DFT results

vitreous SnO2, reaction Sn-O + H2O → Sn-OH + H-O of one molecule with one Sn-O bond, at one 1.93 Å bond picked for a low transition state, with the attacked Sn bonded to 5 O, and the leaving O to 2 Sn at an angle of 128° to the bond, with the molecule beside it, before it reacts by r²SCAN+rVV10 (remark: a learned potential made the glass) → Sn–O distance for the scissile bond (attacked to departing atom) 2.00 Å, interatomic distance from the attacked Sn center to the O of the reacting molecule 2.11 Å, d(O_molecule–H_transferred) 1.03 Å, distance of the transferred hydrogen atom from the leaving oxygen atom 1.50 Å
amorphous ZnSnO3, reaction Sn-O + HF → Sn-F + H-O of one molecule with one Sn-O bond, at one 2 Å bond picked for a low transition state, with the attacked Sn bonded to 5 O, and the leaving O to 2 Sn and 1 Zn at angles of 126° and 132° to the bond, in the product by r²SCAN+rVV10 (remark: a learned potential made the glass; the molecule falls apart with no barrier; the attacked bond doesn't fully break) → Sn–O distance for the scissile bond (attacked to departing atom) 2.14 Å, interatomic distance from the attacked Sn center to the F of the reacting molecule 2.10 Å, d(F_molecule–H_transferred) 2.06 Å, distance of the transferred hydrogen atom from the leaving oxygen atom 1.00 Å